InGaZnO$_4$ (amorphous, low density, 5.53 g/cm³), O atom (neighbours Ga at 1.84 Å (which has 4 O), In at 2.09 Å (5 O), In at 2.10 Å (4 O)), defect-free quenched configuration #3 by LAK ΔSCF on r2SCAN geometries (remark: not checked against measurements; a learned potential made the glass) → O 1s core-level binding energy shift relative to the O average in the defect-free film 0.52 eV